DFT results

r2SCAN+rVV10 run on BPSG with an atomic ratio B:P:Si = 3:2:14 (modeled as Si₂₈B₆P₄O₇₅), reaction P-O + HCl → P-Cl + H-O of one molecule with one P-O bond, prior to reaction, with the molecule alongside one representative 1.56 Å bond between the attacked P, bound to 4 O, and the leaving O, bridging 1 P and 1 Si at 138° (remark: the glass is a bond-switching model) finished: Bader atomic charge Q of the attacked phosphorus centre = 3.77 e, Bader charge q(O) of the leaving atom = -1.59 e, q_Bader(Cl of the molecule) = -0.36 e, transferred-H Bader charge = 0.35 e